First-principles data

La3SnO6 [R-3], Co interstitial defect by the study of a defect (r2SCAN, against HSE06's band edges) → defect formation energy E_f (EF at midgap, most favorable chemical potentials) 1.23 eV, formation energy of the interstitial with the Fermi level at midgap, referenced to the pure element 1.23 eV
zircon-type ScAsO4 [I41/amd] by DFT (r2SCAN) → shear modulus G 77 GPa, Young's modulus E 199 GPa